| Compound | System | Method | Remark | Minimum bond distance r_min(Co–Si) [Å] | Distance from Co to its farthest bonded Si neighbor [Å] | Surface–adsorbate Co–Si bond length [Å] |
|---|---|---|---|---|---|---|
| Si-terminated bare CoSi2(111) surface (outermost trilayer Si-Co-Si) | surface Co atom (bonded to 7 Si, and to Si of the adsorbate; 0.6 Å below the adsorbate-free surface's top heavy atom) beside reacted SiI4 (split into I2Si (on Co and Si) and 2 × I (on Co and Si)), at a coverage of 0.91/nm² | r2SCAN+rVV10 | other products may be lower | 2.22 | 2.38 | 2.19 |